Simulation summary

formula, case, functional, remark, result
a-Al2O3 at 7.2 OH nm⁻² with surface-bound O-Co(C5H5)* from the CoCp2 + O-H* ligand-exchange step with cyclopentadiene elimination, "reaction Co(C5H5)* + H2 → CoH(C5H5)* + H* (with that H on an atom that held the fragment), 1.11 nm² cell", r2SCAN+rVV10, not checked against measurements; its electronic state is in doubt; one patch of a glass that a learned potential made; the precursor's own reaction is doubtful; the product is barely a minimum; the reference surface isn't in its lowest form; the slab has a lower form, reaction energy from the separated reactants to the adsorbed products 0.17 eV
chlorine-functionalized SiO2(101) in the α-cristobalite phase with 4.9 Cl per nm², "reaction MoOCl4 → MoOCl3* + Cl* (opening one of the surface's Si-O bonds), 1.63 nm² cell", rev-vdW-DF2//r2SCAN+rVV10, not checked against measurements, reaction energy from the separated reactants to the adsorbed products 1.57 eV
amorphous Si3N4 with 4.3 NH2 and 4.3 NH per nm², "reaction C8H18O3P* + H* → C8H18 + HO3P* at a full inhibitor layer of octylphosphonic acid (bound by OctPO3H2 + NH2* → PC8H18O3* + NH3; 4.3 per nm²), 1.16 nm² cell", optB88-vdW//r2SCAN+rVV10, r2SCAN+rVV10 missed its lab check on layers' densities and losses; its edge-sharing tetrahedra may be unusually reactive; one patch of a glass that a learned potential made; other bonds change too; the slab has a lower form, "ΔE_rxn (adsorbed products) 2.41 eV; energy change of reaction, with the gaseous product released from the surface 3.38 eV; by-product desorption energy 0.97 eV"
bare cobalt(0001), "reaction Ru(acac)2(CO)2 → C12H13O6Ru* + H* (by C-H scission; Ru(acac)2(CO)2 = bis(acetylacetonato)dicarbonylruthenium), 1.47 nm² cell", rev-vdW-DF2//r2SCAN+rVV10, not checked against measurements, "reaction energy with the products still adsorbed and the surface annealed, referenced to the separated reactants -1.98 eV"
bare tungsten(110), "reaction Ru(EtCp)2 → C14H17Ru* + H* (by C-H scission; Ru(EtCp)2 = bis(ethylcyclopentadienyl)ruthenium) at a full inhibitor layer of butanethiol (bound by BuSH → C4H9S* + ½ H2; 6.1 per nm²), less one molecule per cell,, 1.48 nm² cell", optB88-vdW//r2SCAN+rVV10, not checked against measurements; the reference layer relaxed to a lower form, reaction energy from the separated reactants to the adsorbed products 0.33 eV
hydrogen-passivated Si0.5Ge0.5(100)-(2×1) surface with a single H on every dimer atom, "reaction Ge-H* + Hf(NEtMe)4 → Ge-Hf(NEtMe)3* + HNEtMe (Hf(NEtMe)4 = tetrakis(ethylmethylamido)hafnium), 1.22 nm² cell", rev-vdW-DF2//r2SCAN+rVV10, not checked against measurements; one random arrangement of the alloy, reaction energy from the separated reactants to the adsorbed products -0.97 eV; overall energy change of reaction from isolated reactants to isolated products -0.45 eV; by-product desorption energy 0.52 eV
amorphous MoO3 with 4.1 OH/nm² (model of the native oxide on Mo), "reaction O-H* + Ru(tmm)(CO)3 → O-Ru(CO)3(tmm·H)* (Ru(tmm)(CO)3 = tricarbonyl(trimethylenemethane)ruthenium) at a full inhibitor layer of pyridine (bound by pyridine → C5H4N* + H*; 2.0 per nm²), less one molecule per cell,, 1.46 nm² cell", r2SCAN+rVV10, not checked against measurements; one patch of a glass that a learned potential made, reaction energy from the separated reactants to the adsorbed products -1.01 eV
bare ruthenium(10-10), "reaction MoCl5 → MoCl4* + Cl* at a full inhibitor layer of aniline (bound by aniline → C6H6N* + ½ H2; 3.3 per nm²), 0.92 nm² cell", r2SCAN+rVV10, "not checked against measurements; r2SCAN+rVV10's magnetism here may be an artefact; the inhibitors move aside, over an unknown barrier", reaction energy from the separated reactants to the adsorbed products -1.26 eV